r2SCAN+rVV10 gives an isolated W adatom on W(110) with in-surface Pb at a concentration of 1/4 ML (remark: the adatom is metastable, as it's lower once it enters or rearranges the surface; the added element's arrangement is assumed) an energy change on swapping places with a surface atom of -3.015 eV. r2SCAN+rVV10 predicts that a shorted MIM capacitor with a wurtzite Al$_{0.67}$Sc$_{0.33}$N(0001) dielectric and Mo(110) electrodes (8 cation planes thick, ordered alloy with zigzag chains of the rarer cation, bcc Mo strained to fit the film, abrupt single-domain model, with 1 N added for each outermost cation at its top interface, polarized toward the top interface, planes counted from the interface that the polarization points away from) (remark: not checked against measurements) has a mean Bader charge per cation in cation plane 7 of 2.22 e and a mean Bader charge per cation in cation plane 8 of 2.23 e.